DFT results

Compound  Symmetry  Functional  Calculated band-gap energy [eV]
NbPt2Cu  Pmmm  LDA  0.00